Compound; Space group; System; Theory; Electron effective mass [m_0]
ordered W₀.₅Mo₀.₅SeTe; P6̄m2, hexagonal; +1.2% equibiaxial strain in (0001); rev-vdW-DF2; 0.67
barium metagermanate (BaGeO₃); Amm2, orthorhombic; -; AM05; 0.25